Calculated properties

otherwise H-covered Si(110), band of the scissor of SiH2 bonded to two Si (one mode per cell) at the reacting site after the step Si2H6(g) → Si2H5* + H* (at two bonded surface atoms (bare Si and bare Si)), 1.3 nm² cell by r²SCAN+rVV10 (remark: not checked against measurements; this method's intensities are noisy on Si and Ge, and weak ones by twofold or more; the product may have lower forms) → IR intensity per cell from the dynamic dipole normal to the surface 5.5 km/mol
α-cristobalite SiO2(101) surface with 4.9 single silanol groups per nm², band of the O-H stretch of weakly hydrogen-bonded OH bonded to Si (the lower in wavenumber of 2 such; one mode per cell) at the reacting site before the step O-HfCl3* + N2H4 → O-HfCl2(NHNH2)* + HCl (earlier: HfCl4 binds at O-H and loses Cl as HCl), simulation cell of 1.6 nm² by r²SCAN+rVV10 (remark: not checked against measurements) → IR intensity per cell from the dynamic dipole normal to the surface 110 km/mol